Computed values

r²SCAN gives melt-quenched amorphous Ti₀.₈₄Ba₀.₁₆O₁.₈₄ (remark: a learned potential made the glass) a static dielectric constant of 24.7.
r2SCAN with HSE06's shift predicts that melt-quenched amorphous As₁₁Ge₃₂Te₅₇ (remark: a learned potential made the glass) has a refractive index at 1550 nm of 4.370.
r2SCAN+rVV10 gives amorphous Si64Al27Ca9 oxynitride with 23% N (remark: a learned potential made the glass) a density of 2.717 g/cm³, a Young's modulus of 112 GPa, a mean coordination of the cations of 4.26, a mean bond length of 1.805 Å and a formation energy of -2.57 eV/atom.
r2SCAN+rVV10 gives melt-quenched amorphous Si₀.₃₁B₀.₃₄C₀.₁₆N₀.₁₉ (density 2.394 g/cm³) (remark: a learned potential made the glass) a Young's modulus of 181 GPa, a mean bond length of 1.820 Å, a formation energy of -0.101 eV/atom and a pressure of -3.8 GPa.
r2SCAN with HSE06's shift predicts that melt-quenched amorphous B₀.₄₄Ge₀.₃₆Si₀.₂O₁.₇₈ (remark: a learned potential made the glass) has a calculated Tauc gap of 6.11 eV and a refractive index at 633 nm of 1.527.
r²SCAN gives melt-quenched amorphous Zn₀.₅₇Sn₀.₄₃O₁.₄₃ (remark: a learned potential made the glass) a static dielectric constant of 14.9.
r2SCAN+rVV10 predicts that melt-quenched amorphous S₁₄Se₇₁Si₁₅ (remark: a learned potential made the glass) has a density of 3.522 g/cm³, a Young's modulus of 11.7 GPa, a mean coordination of 2.30, a mean bond length of 2.288 Å and a formation energy of -0.167 eV/atom.
a learned potential gives amorphous Al50La45Si5 oxide a density of 4.621 g/cm³, a number density of 69.06 atoms/nm³ and a mean coordination of the cations of 5.412.
r²SCAN gives amorphous Si60Al40 oxynitride with 39% N (remark: a learned potential made the glass) a static dielectric constant of 7.14.
r²SCAN predicts that melt-quenched amorphous Ti₀.₃₉Te₀.₆₁O₂ (remark: a learned potential made the glass) has a static dielectric constant of 24.3.
r2SCAN with HSE06's shift gives melt-quenched amorphous Si₀.₄₆Sr₀.₂₇Zr₀.₂Al₀.₀₇OxNy (N/(N+O) = 0.41) (remark: a learned potential made the glass) a calculated Tauc gap of 3.85 eV and a refractive index at 633 nm of 1.944.
r²SCAN gives melt-quenched amorphous Ta₀.₄₂La₀.₃₉Ti₀.₁₉O₂.₀₁₅ (remark: a learned potential made the glass) a static dielectric constant of 23.0.
r²SCAN predicts that melt-quenched amorphous Al₀.₇₉Si₀.₁₃Hf₀.₀₈OxNy (N/(N+O) = 0.26) (remark: a learned potential made the glass) has a static dielectric constant of 9.56.
r2SCAN+rVV10 gives melt-quenched amorphous Hf₀.₈₉Y₀.₁₁O₁.₉₄₅ (remark: a learned potential made the glass) a density of 9.196 g/cm³, a Young's modulus of 151 GPa, a mean coordination of the cations of 6.58, a mean bond length of 2.140 Å and a formation energy of -3.75 eV/atom.
r²SCAN predicts that amorphous Ge33Te40Se27 (remark: a learned potential made the glass) has a static dielectric constant of 17.6.
r2SCAN+rVV10 gives amorphous Zr41Hf37La22 oxide (remark: a learned potential made the glass) a density of 7.019 g/cm³, a Young's modulus of 120 GPa, a mean coordination of the cations of 6.54, a mean bond length of 2.217 Å and a formation energy of -3.72 eV/atom.